r2SCAN run on the Σ77 (645)[11-2] symmetric tilt grain boundary in bcc W (remark: not checked against measurements) finished: work of separation to the crystal's plain, relaxed faces = 5.16 J/m², work of cleaving the perfect crystal on the boundary's planes = 7.88 J/m²
r2SCAN run on [1-10] asymmetric tilt Σ3 (33-1)/(1 1 13) GB of Si (diamond structure) (remark: not checked against measurements) finished: work of separation to the crystal's plain, relaxed faces = 2.80 J/m², work of cleaving the perfect crystal on the boundary's planes = 3.61 J/m²
r2SCAN run on asymmetric Σ3 (110)/(114) tilt boundary about [1-10] in face-centred cubic silver (remark: not checked against measurements) finished: work of separation to the crystal's plain, relaxed faces = 1.88 J/m², work of cleaving the perfect crystal on the boundary's planes = 2.16 J/m²
r2SCAN run on (22-43) twin boundary in WC-type TaN (remark: not checked against measurements) finished: work of separation to the crystal's plain, relaxed faces = 3.59 J/m², work of cleaving the perfect crystal on the boundary's planes = 6.94 J/m²
r2SCAN run on Σ53 (6-41)[11-2] symmetric tilt grain boundary in bcc Ta (remark: not checked against measurements; may depend on the cell's size) finished: work of separation to the crystal's plain, relaxed faces = 4.11 J/m²